First-principles data

formula  symmetry  method  result
Ca12Al14O33  I-4  DFT-r2SCAN  bandgap pressure coefficient α_P 12.1 meV/GPa; calculated change in band gap per unit volumetric strain -1.27 eV; calculated derivative of the smallest direct gap with respect to ln V -1.27 eV; bulk modulus 106 GPa
Sr3Rh2Au2Ge4  Immm  DFT-r2SCAN  unscreened Drude ħω_p 3.03 eV; minimum unscreened plasma energy over polarizations 2.09 eV; position of the lowest plasmon resonance 13.29 eV; plasmonic quality factor −ε_1/ε_2 at 633 nm 0.05; α_s (opaque sample) 48 %; luminous transmittance T_lum for a 10 nm thin film 36 %
Ga3AlBr6  Cmc21  r2SCAN+rVV10  Ga 4s orbital occupancy per atom 1.9; centroid of the occupied Ga 4s PDOS (E_VBM = 0) -2.93 eV; Ga 4p orbital occupancy per atom 0.9; Al 3p orbital occupancy per atom 1.6; Br 4p orbital occupancy per atom 5.3; centroid of the occupied Br 4p PDOS (E_VBM = 0) -2.42 eV
CaCrF4  I4/mcm  r2SCAN+U  m*_DOS (electrons) 4.6 m_0; effective density of states for electrons at T = 300 K 2.4e+20 cm⁻³; energy separation to the next conduction band of the same spin 0.10 eV; spin splitting between the conduction band edges 0.22 eV; m_h* 27 m_0; density of states effective mass of holes 17 m_0